We ran the study of adsorption in HSE06+D4 (starting from r2SCAN's structures) on stannite Cu<sub>2</sub>GeHgS<sub>4</sub>(001) surface (space group I-42m, tetragonal) and found that its adsorption energy E<sub>ads</sub> of CO calculated using HSE06 with the D4 dispersion correction is -0.55 eV.